LaYPt4Ni6 (space group Immm, no. 71), spins alternating (010) planes / HSE / DOS within ~0.4 eV of EF: 0.259 states/eV per atom / maximum local spin moment: 0.764 μB
FeAu2In (space group Pmmm), +1.5% uniaxial strain along [100] / GGA-PBEsol / DOS within ~0.4 eV of EF: 0.730 states/eV per atom / maximum local spin moment: 2.672 μB / strain energy per atom: 1.011 meV per atom / uniaxial stress (tension positive): 1.280 GPa
Y6Ga3O2 (space group I4/mmm, no. 139) / r²SCAN / DOS within ~0.4 eV of EF: 0.353 states/eV per atom / Voigt–Reuss–Hill shear modulus: 41.75 GPa / E_VRH: 106.3 GPa / elastic stiffness constant C11: 138.0 GPa / elastic stiffness constant C12: 61.01 GPa / elastic stiffness constant C13: 42.98 GPa
CaAuIn (space group Pnma) / r²SCAN / DOS within ~0.4 eV of EF: 0.421 states/eV per atom